First-principles data

| crystal | space group | case | functional | remark | result |
|---|---|---|---|---|---|
| cubic Laves phase TiCr₂ | - | uniaxial strain ∥ [111]: +1%, transverse dimensions constant | DFT (PBEsol) | without LO-TO splitting | ω_max(Γ) 416 1/cm |
| trigonal TiHf₃SSe₇ | P3m1 | - | rVV10 | without LO-TO splitting | ω_max(Γ) 295 1/cm |
| monoclinic MgAu₂F₈ | C2/m | -4.5% (001) biaxial strain | r2SCAN+D3(BJ) | doubtful | E_strain 29.34 meV/atom |
| Al2IBr | C2/m | - | HSE06+D3(BJ) | - | conduction-band effective mass 0.54 m0 |
| Tl2Na2TiTe4 | C222 | - | DFT (PBEsol) | - | volume 40.0 Å³ per atom |
| trigonal HfV₃Si₂C₆ | P3m1 | - | MACE-MPA-0 (machine-learned potential) | - | volume 11.9 Å³ per atom |
| monoclinic Ba₆S₅Te | C2/m | - | rev-vdW-DF2 | - | E_form -2.21 eV atom⁻¹ |
| orthorhombic Pt₄AgTi₃Cu₂ | Pmmm | - | DFT (PBEsol) | - | DOS within ~0.4 eV of EF 0.650 states/eV per atom; GH 71.09 GPa; Young's modulus (Voigt–Reuss–Hill average) 190.1 GPa; highest Γ-point phonon frequency of the simulation cell 268.6 1/cm; Poisson's ratio (Voigt–Reuss–Hill average) 0.337; longitudinal acoustic velocity (polycrystalline average) 4.672 km s⁻¹ |
| trigonal Mg₂Hg₂Se₃Te | P3m1 | -1% (0001) biaxial strain | DFT (PBEsol) | - | volume 28.8 Å³ per atom |
| orthorhombic Zr₂TaN₃ | Immm | - | r2SCAN+D3(BJ) | - | DOS within ~0.2 eV of EF 0.337 states/eV per atom |
| cubic In₃BN₄ | P4̄3m | - | DFT (PBEsol) | - | DOS within ~0.2 eV of EF 0.045 states/eV per atom; GH 79.84 GPa; Young's modulus (Voigt–Reuss–Hill average) 207.6 GPa; second-order elastic constant C11 245.3 GPa; second-order elastic constant C12 136.8 GPa; second-order elastic constant C44 103.4 GPa |
| monoclinic Si₂SnGe | Cc | uniaxial strain ∥ [001]: +2%, transverse dimensions constant | SevenNet-0 (machine-learned potential) | - | lowest optical phonon frequency at Γ (imaginary shown as negative) 74.60 1/cm |